Simulation summary

Formula, Space group, Case, Method, Remark, Result, experimental value
Co8Cu, I4/mmm, "(001) slab, 3.5 Å slab", DFT-PBEsol, -, electronic DOS in a window of about ±0.2 eV centered on the Fermi energy 1.069 states/eV per atom; spin polarization near the Fermi level -66.99 %; largest atomic spin magnetic moment 1.793 μB, -
KAlSe2, C2/c, -, DFT-r2SCAN, -, energy at which optical absorption first reaches 10 per micrometre 4.341 eV; reflectance (589 nm) 13.22 %; index of refraction at 589 nm 2.143; absorption index k at 589 nm 0.000; index of refraction at 193 nm 2.561; absorption index k at 193 nm 1.633, -
Pd2Cu3, C2/m, "neutral Cu-site vacancy (site 2 of 2), cell size N_atoms = 30", DFT-HSE06, -, electronic DOS in a window of about ±0.4 eV centered on the Fermi energy 0.207 states/eV per atom, -
IrGaGe2, Cmcm, "(110) slab, 3.6 Å slab", DFT-HSE06, doubtful: it includes the strain energy of another functional's geometry, surface energy per unit area 0.96 J/m², -
Ba2Ga3Sn5, C222, "substitutional Al impurity at the Sn site (site 1 of 4), 1-in-15 replacement", optB88-vdW, doubtful: it includes the strain energy of another functional's geometry, substitution energy E_sub -0.04 eV, -
La2Cu2O5, C2/m, -, DFT-PBEsol, -, formation energy from the elements -2.21 eV per atom, -
HfTi2Al2, P4/mbm, "(100) slab, 7.4 Å slab", r²SCAN+SOC, -, electronic DOS in a window of about ±0.2 eV centered on the Fermi energy 1.087 states/eV per atom, -
silica, P6322, -, DFT-HSE06, -, formation energy from the elements -2.98 eV per atom, "SiO2 (low quartz (α), P3121): formation enthalpy -910.7 kJ/mol (298 K)"
VRh2Pt, Ama2, "neutral Rh antisite on the vanadium site, relative to the pure elements, supercell of 32 atoms", r²SCAN+SOC, doubtful: it includes the strain energy of another functional's geometry, E_form 2.16 eV, -
Ba3CaSn2O9, P-3m1, -, DFT-r2SCAN, -, electronic DOS in a window of about ±0.4 eV centered on the Fermi energy 0.819 states/eV per atom, -
TaSnS3Se, P3m1, "neutral Se-site vacancy, relative to the pure elements, supercell of 24 atoms", rVV10, -, E_form 2.28 eV, -
TiTaMoCo, F-43m, -, DFT-r2SCAN, -, calculated bandgap energy 0.00 eV, -
La6IrCoPt2, R3, -, DFT-HSE06, -, electronic DOS in a window of about ±0.4 eV centered on the Fermi energy 0.614 states/eV per atom, -
RbYbO2, R-3m, "S substituting for O, 1 in 14", DFT-HSE06, doubtful: it includes the strain energy of another functional's geometry, substitution energy E_sub 2.16 eV, -
Cs2AgAuCl6, I4/mmm, -, DFT-PBEsol, -, formation energy from the elements -1.15 eV per atom, -
Ga3Al2P4Sb, Imm2, "(010) surface, 4.0 Å film", DFT-PBEsol, -, calculated lowest direct bandgap 0.875 eV, -